DFT results

Task: estimate the harmonic transition-state theory on rev-vdW-DF2 result for the H-transfer step from adsorbed CH3CH2O to the Ru(0001) surface, CH3CH2O* → CH3CHO* + H* (remark: this method missed its lab check on barriers).
Answer: base-10 logarithm of the forward reaction rate constant in s⁻¹ at 200 °C 6.4, base-10 logarithm of the forward reaction rate constant in s⁻¹ at 300 °C 7.6, base-10 logarithm of the forward reaction rate constant in s⁻¹ at 400 °C 8.3 and 300 °C reverse rate constant per site at unit coverages, log10(k/s⁻¹) 6.8